Computed values

r²SCAN+rVV10 predicts that Ge2SbGaTe5 (space group P3m1, no. 156) ((0001) in-plane biaxial strain of -1.5%) has a density of states N(E) averaged over approximately E_F ± 0.2 eV of 0.298 states/eV per atom.
DFT (r2SCAN) gives Ga2AlAs2P (space group I-4m2, no. 119) a conduction-band effective mass of 0.10 m_e.
DFT (LDA) gives ordered Ge0.25Si0.75 (space group Cm, no. 8) (uniaxially strained by +1.5% along [100]) a conduction-band effective mass of 0.28 m_e.
PET-OMat-S (machine-learned potential) gives Ru3ZnN (space group Pm-3m, no. 221) a bulk modulus of 239 GPa.